| crystal | symmetry | case | functional | volume [Å³ per atom] |
|---|---|---|---|---|
| Sc<sub>2</sub>Ti<sub>2</sub>O<sub>7</sub> | Fd-3m, No. 227 | - | GGA-PBEsol | 10.5 |
| CrTi<sub>2</sub>HfN<sub>4</sub> | R3m, No. 160 | at a pressure of 8 GPa | GGA-PBEsol | 9.4 |
| Pb<sub>3</sub>Si<sub>4</sub>C<sub>2</sub>Ge<sub>5</sub> | R3m, No. 160 | - | PET-OMAD-S (machine-learned potential) | 21.5 |
| MgCd<sub>3</sub>SeTe<sub>3</sub> | P3m1, No. 156 | (0001) in-plane biaxial strain of -2.4% | r²SCAN | 32.3 |